## CsMnCl3 (space group Pm-3m), neutral Cl-on-Mn antisite, 30-atom cell
r2SCAN+rVV10 results
net spin magnetic moment per cell: 2 μB
max. atomic spin moment ms: 4.459 μB

## TcTl2F6 (space group No. 164), mercury replacing thallium, 1 in 6
PBEsol results
remark: doubtful: the average over energy may be far from the value at the Fermi level itself, and can even change the other way
N(E) within ~0.4 eV of EF: 0.923 states/eV per atom

## Zn2SiO4 (space group No. 122), chromium replacing silicon, 1 in 4
PBEsol results
net spin magnetic moment per cell: 2 μB
max. atomic spin moment ms: 1.544 μB

## stannite CdCu2SiTe4, scandium replacing cadmium, 1 in 4
MS0 results
calculated largest Eg near the Fermi energy: 0.328 eV
calculated highest occupied to lowest unoccupied eigenvalue gap: 0.000 eV

## Ru2Mo, thin (0001)-oriented layer, about 13 Å thick, with Fe for the outermost Ru
WC results
N(E) within ~0.2 eV of EF: 1.417 states/eV per atom
spin polarisation in the vicinity of the Fermi level: -47.17 %
max. atomic spin moment ms: 2.542 μB

## Cu3AgPt (space group No. 107), neutral platinum-on-copper antisite defect (next to 9 Cu and 4 Pt), 25-atom cell
PBEsol results
N(E) within ~0.4 eV of EF: 0.458 states/eV per atom

## δ-Al3Pd2
SOGGA results
N(E) within ~0.4 eV of EF: 0.236 states/eV per atom

## Au4Sr5Ge(110) slab (space group No. 123), 10.6 Å film
HSE06 results
remark: doubtful: it includes the strain energy of another functional's geometry
surface energy σ: 0.5 J/m^2

## C49 ZrSi2
HSE06 results
N(E) within ~0.4 eV of EF: 0.195 states/eV per atom

## Al6Rh5Ru (space group No. 71)
MGGAC results
N(E) within ~0.4 eV of EF: 0.170 states/eV per atom

## HfZnN2 (space group No. 122)
r2SCAN results
electron effective mass: 0.61 m0

## AgTi2 (space group No. 139), tantalum replacing silver, 1 in 9
SCAN+rVV10 results
remark: doubtful: it includes the strain energy of another functional's geometry
substitution energy: 1.1 eV